compound	space group	case	theory	remark	effective mass of electrons [m0]
HZO	P21/m, #11	-2% biaxial strain in the (001) plane	PBEsol	-	0.78
Ag2TaNbO6	R3, #146	-	optB88-vdW	-	0.89
monoclinic GaAlO3	-	+5.4% shear strain between [001] and [010]	PBEsol	-	0.32
SiGe	P21/m, #11	-1% biaxial strain in the (001) plane	PBE	-	0.27
Sr2AlNbO6	P4/mmm	-	PBE	doubtful	0.41
Sc6InN7	Immm	-3% uniaxial strain along [010]	PBE	doubtful: the gap is so narrow that the bands may be inverted	0.27